Y2Pt3Si2 (space group Pbam) was studied in r2SCAN, where its mass per unit volume equals 11.00 g/cm^3, its energy above the lowest-energy combination of other phases equals -32 meV atom⁻¹, its cohesion energy equals 6.24 eV/atom and its total DOS at the Fermi energy equals 0.23 per eV per atom.
Within r2SCAN, Ba2BiO6U (space group #148) is found to have a calculated energy band gap of 1.82 eV.
LaLiO6Tc2 (space group #26) was studied in r2SCAN, where its mass per unit volume equals 6.17 g/cm^3 and its cohesion energy equals 5.81 eV/atom.
Within r2SCAN+rVV10, Cu4O3 (space group #141) is found to have a mass per unit volume of 6.13 g/cm^3, an energy above the lowest-energy combination of other phases of 26 meV atom⁻¹ and a cohesion energy of 4.24 eV/atom. When it is measured, the density is 6.04 g/cm³ (paramelaconite, tetragonal).